Calculated properties

Compound	Symmetry	Case	Theory	Result
normal spinel Mg2TiO4	Fd-3m	interstitial O	r2SCAN with HSE06 band edges	E(+1/+2) - E_VBM 0.68 eV; E_CBM - E(+1/+2) 5.62 eV; E(0/+1) - E_VBM 1.39 eV; E_CBM - E(0/+1) 4.91 eV; E(-2/-1) - E_VBM 3.87 eV; E_CBM - E(-2/-1) 2.43 eV
CdSO4	Cmcm	(110) surface, ending in O over S and 2 O, from the bulk band edges	HSE06	ionisation energy 10.8 eV
Co2B	Fddd	(001) surface, ending in 2 Co over Co	r2SCAN	workfunction 4.7 eV
tetragonal Mo1 O6 Y2	P4_2/mnm	(1 0 0) slab, top layer O, then 2 O, from the bulk band edges	HSE06	ionisation energy 8.3 eV
cubic ordered CdTe0.875Se0.125	F-43m	indium substituting for cadmium, site 16e at 0.13 0.13 0.13, in the growth that favours it most	r2SCAN+rVV10 with HSE06 band edges	formation energy with the Fermi level at midgap -0.15 eV
tetragonal Eu1 Ru2 Si2	I4/mmm	(0 0 1) slab, top layer half a plane of Eu, then Si	r2SCAN	workfunction 2.3 eV
monoclinic ordered Ca3BiAs0.5P0.5	P2_1/c	arsenic vacancy	DD-RSH-CAM	E(+2/+3) - E_VBM 0.06 eV; E_CBM - E(+2/+3) 1.42 eV; E(+1/+2) - E_VBM 0.70 eV; E_CBM - E(+1/+2) 0.79 eV; E(0/+1) - E_VBM 1.49 eV; E_CBM - E(0/+1) 0.00 eV
triclinic Cr2 Cu1 O6	P-1	(0 1 0) slab, top layer half a plane of Cu, then O	r2SCAN	workfunction 6.1 eV